hydroxylated α-cristobalite SiO2(101) (single silanols, 4.9 OH/nm²), gain peak (mostly the bend of OH bonded to Si; the higher in wavenumber of 2 such) in the infrared difference spectrum (after less before, reacting groups only, field normal to the surface, 20 cm-1 line width) of the step O-H* + SiMe3(NEt2) → O-SiMe2(NEt2)* + CH4, 1.6 nm² cell | r²SCAN+rVV10 (remark: not checked against measurements; the product may have lower forms) | infrared intensity gained (per cell, as that of one line of the same height) 72 km/mol
a-InGaZnO4 (6.9 OH/nm²), reaction OH* + H2S → SH* + H2O (surface group's replacement), 1.16 nm² cell | HSE06-D3(BJ)//r²SCAN+rVV10 (remark: not checked against measurements; a higher saddle may lie on the way; one patch of a glass that a learned potential made; other bonds change too; the saddle covers only a later part of the step) | activation barrier (largest rise from a minimum to a saddle) 0.36 eV | transition-state energy (relative to the separated reactants) -0.41 eV | overall barrier (largest rise from any state to a later one, desorption included) 0.94 eV
N2H4* decomposition to NH2NH* + H* over Rh(211) in the presence of coadsorbed ethylcyclopentadienyl (EtCp) at 1.7 nm⁻², 1.78 nm² cell | RPBE//rev-vdW-DF2 (remark: the clean surface's cell may differ in width) | energy of the transition state less that on the clean surface, both relative to the gas 0.32 eV
melt-quenched Ti2ON film of about 10 Å thickness between two fcc Rh(111) crystals, the lowest in energy of 3 small samples, listed from the bottom up, close-packed rows parallel, the two leads aligned | r²SCAN (remark: a learned potential made the glass) | net Bader charge per area of the lower Rh -6.8 e/nm² | net Bader charge per area of the Ti2ON 12.3 e/nm² | net Bader charge per area of the upper Rh -5.4 e/nm²
the reaction Zr(CH3CH(CH2)CH3)CpCl2* → Zr(CH3C(CH2)CH3)CpCl2* + H* on Al-terminated D023-ZrAl3(110) | harmonic transition-state theory on rev-vdW-DF2 (remark: this method missed its lab check on barriers; the barrier may be too low, as DFT didn't follow the whole path) | log10 of the forward rate constant in s⁻¹ (200 °C) 8.9 | log10 of the forward rate constant in s⁻¹ (300 °C) 9.6 | log10 of the forward rate constant in s⁻¹ (400 °C) 10.1
Br elimination from adsorbed SiHBr3 to adsorbed SiHBr2 on Si-terminated ZrSi2(021) (lattice axes c < a < b) | harmonic transition-state theory on RPBE//rev-vdW-DF2 (remark: the saddle is mainly another motion than the bond's breaking) | log10 of the backward rate constant in s⁻¹ (300 °C, per site at unit coverages) -2.4 | log10 of the reaction probability per collision from the gas (300 °C) -10.2
reaction WO2Cl2(g) + 3/8 (CH3)2NNH2(g) → W(s) + 3/4 CO2(g) + 3/8 N2(g) + 2 HCl(g) + 1/2 H2O(g) | rev-vdW-DF2 (remark: this method missed its lab check, putting depositions too far uphill) | electronic reaction energy 1.63 eV | reaction free energy with each gas at 1 bar (200 °C) 0.03 eV | reaction free energy with each gas at 1 bar (300 °C) -0.25 eV | reaction free energy with each gas at 1 bar (400 °C) -0.55 eV
clean Co(0001) single-crystal surface, ordered monolayer of the phosphonic acid C7H9O3P (R-PO(OH)2 → RPO3H* + ½ H2, R = benzyl), 3.17 molecules per nm², 1 per cell | r²SCAN+rVV10 on rev-vdW-DF2 geometries (remark: this kind of calculation missed its lab check; such changes were mostly too negative) | change in work function on coating -1.87 eV
reaction [Mn(C2H7NO)(H2O)4]²⁺ ⇌ [Mn(C2H7NO)(OH)(H2O)3]⁺ + H⁺ in aqueous solution, ligand, in any protonation state: ethanolamine | ωB97M-V/SMD//B3LYP-D4 with no outer waters and a literature proton hydration energy (remark: this method missed its lab check; the method's mean absolute error on like measurements is 4.1 log units) | pKa at 25 °C 9.4 | standard Gibbs energy of reaction at 25 °C 53.5 kJ/mol
reaction Ir(MeCp)(cod)* → Ir(cod)* + (MeCp)* on Ir(111) precovered with 5.0 O per nm², 1.61 nm² cell, cod: 1,5-cyclooctadiene | rev-vdW-DF2 (remark: the barrier may be too high, as the path starts above the reactants' lowest state; the saddle is mainly another motion than the bond's breaking) | Ir-C distance in the transition state (breaking bond) 2.26 Å | magnitude of the transition state's imaginary frequency (rigid slab) 47 cm-1 | net Bader charge on the adsorbate in the transition state 0.58 e | zero-point correction to the forward barrier -0.14 eV
amorphous In-Zn oxide (In:Zn = 1:3), hydroxyl's O at interstitial H (charge -1; with two electrons trapped on metals) | LAK on r²SCAN geometries (remark: such values missed their lab check; a learned potential made the glass; most sites may ionize in a larger cell; most sites include a lasting rearrangement of the glass; most sites are probably less stable than at charge +1) | size of the quadrupole coupling C_Q of ¹⁷O (mean over 29 sites) 5.36 MHz | size of the quadrupole coupling C_Q of ¹⁷O (lowest of 29 sites) 2.06 MHz | size of the quadrupole coupling C_Q of ¹⁷O (highest of 29 sites) 7.55 MHz | scatter (1σ) of the size of the quadrupole coupling C_Q of ¹⁷O (over 29 sites) 1.31 MHz | size of the quadrupole coupling C_Q of ¹⁷O (mean over the 3 sites where it's bonded to 2 In and 1 Zn) 4.87 MHz | size of the quadrupole coupling C_Q of ¹⁷O (mean over the 14 sites where it's bonded to 1 In and 2 Zn) 5.18 MHz
amorphous In-Ga-Zn oxide (In:Ga:Zn = 1:4:1), O atom (bonded to 3 Ga at 1.85 to 1.94 Å), defect-free, quenched sample 5 | r²SCAN (remark: such values missed their lab check; a learned potential made the glass) | quadrupole coupling C_Q of ¹⁷O 4.06 MHz | field-gradient asymmetry η 0.40